DFT results

When ScHfRh2 [P4/mmm] is calculated with DFT-r2SCAN, the scandium 3d density of states at the Fermi energy per eV per scandium atom is 0.41, the hafnium 5d density of states at the Fermi energy per eV per hafnium atom is 0.66 and the rhodium 4d density of states at the Fermi energy per eV per rhodium atom is 0.54.
We ran DFT-r2SCAN on hexagonal BaPt2 [P6/mmm, no. 191] and found that its Im ε_inter at ħω = 3 eV is 15 and its Im ε_inter at ħω = 5 eV is 5.2.
We ran DFT-r2SCAN on La2NiRh2Si3 [Amm2] and found that its reflectance at 450 nm is 44 %, its reflectance at 550 nm is 46 %, its reflectance at 633 nm is 46 % and its reflectance at 650 nm is 47 %.
When orthorhombic Cd2RhNpO8 [Cmmm, no. 65] is calculated with DFT-r2SCAN, the computed smallest direct gap is 0.37 eV and the computed E_g (with SOC) is 0.29 eV.
When monoclinic Zr2TiC2 [C2/m, no. 12] is calculated with DFT-r2SCAN, the first-neighbor distance r(Ti–C) is 2.10 Å and the first-neighbor distance r(Zr–C) is 2.23 Å.
When cubic Cs2RbVBr6 [Fm-3m, no. 225] is calculated with r²SCAN+U+rVV10, the quadrupole asymmetry parameter for vanadium is 0.00, the absolute value of the nuclear quadrupole coupling constant of vanadium is 9.19 MHz, the max. NQR freq. (V) is 1.97 MHz, the electric field gradient V_zz at Br is 18.1 ×10²¹ V/m², the quadrupole asymmetry parameter for bromine is 0.20 and the absolute value of the nuclear quadrupole coupling constant of bromine is 135 MHz.
We ran DFT-r2SCAN on Sc4Ru2Sn5 [P2/m] and found that its C_abs/V of a small sphere in water (400–700 nm) is 13 μm²/μm³ and its C_abs/V of a small sphere in water (700–1350 nm) is 4.5 μm²/μm³.
When tetragonal Ba2NiZnN [P4/mmm, no. 123] is calculated with DFT-r2SCAN, the total magnetic moment per atom is 0.00 μB per atom.
We ran r²SCAN+U+rVV10 on rhombohedral vanadium dibromide (VBr2) [R-3m, no. 166] and found that its effective mass of electrons in the (001) plane is 2.4 mₑ and its electron mass parallel to the c-axis is 2.9 mₑ.
When BaCoPuO5 [C2/c] is calculated with r²SCAN+U, the valence-band effective DOS at 300 K is 5.2e+20 cm⁻³, the E(VB) − E(VB−1) in the spin channel of the valence-band maximum is 0.00 eV and the ΔE to VB top of opposite spin is 0.26 eV.
When orthorhombic Rh3CuB2 [Ibam, no. 72] is calculated with DFT-r2SCAN, the electronic density of states at the Fermi level N(E_F) is 0.44 per eV per atom.
We ran DFT-r2SCAN on orthorhombic LaPtZn [Pnma, no. 62] and found that its CIE 1976 lightness is 76, its color coordinate a* is -1, its yellowness (b*) is 8 and its CIE 1976 a,b chroma is 8.